Compound, Space group, Case, Functional, Ionization energy [eV]
(111) ZnIn2SnO6 surface, No. 73, -, r²SCAN, 6.39
LiBeAs, P4/nmm, (001) surface, r2SCAN+rVV10, 3.27
(110) Ga2Si2O7 surface, No. 12, -, r²SCAN, 8.25
(001) Rb2Nb3F9 surface, No. 12, -, r²SCAN, 3.90
BiGeTe3, R-3, (0001) surface, r2SCAN+rVV10, 5.24
(010) BaTa2O6 surface, No. 26, -, r²SCAN, 6.22
(100) ZrSnO4 surface, No. 65, -, r2SCAN+rVV10, 7.68
(010) CuCdGaS3 surface, No. 8, -, r²SCAN, 5.36
(001) CoTeO3 surface, No. 62, -, r²SCAN, 5.10
CuAu-ordered AgInSe2, P-4m2, (001) surface, r²SCAN, 5.31
Lu12Sb3AsO28, C2/m, (30-1) surface, r²SCAN, 6.17
(010) Ga2GeO5 surface, No. 62, -, r²SCAN, 8.02
(311) PbTi2O6 surface, No. 60, -, r2SCAN+rVV10, 7.34
alumotantite (AlTaO4), -, (001) surface plane, r²SCAN, 8.11
(100) La2ZnO4 surface, No. 64, -, r2SCAN+rVV10, 4.85
CaGa(HPO4)(PO4)·2H2O, P21, (001) surface, r2SCAN+rVV10, 7.41